First-principles data

PET-OMat-S (machine-learned potential) predicts that ordered Hf0.5Ti0.5V2 (space group No. 216) has an average volume per atom of 16 Å³ per atom.